Calculated properties

| Crystal | Symmetry | Functional | Near-Fermi-level density of states (DOS, window half-width ≈ 0.2 eV) [states/eV per atom] | Mean magnitude of the group velocity on the Fermi surface [10⁵ m/s] |
|---|---|---|---|---|
| MgAuAg | I4mm | OFR2 | 0.296 | 11.66 |